Simulation summary

crystal, symmetry, case, theory, longest distance from O to its first shell of neighbours [Å], change in volume [%]
orthorhombic W2O3Se3, Cmm2, pressure: 1 GPa, PBE+D3(BJ), 1.886, -6.866